Calculated properties

formula; symmetry; method; mean atomic volume [A^3/atom]
Ti₂SeS₂; No. 70; r²SCAN+rVV10; 18.3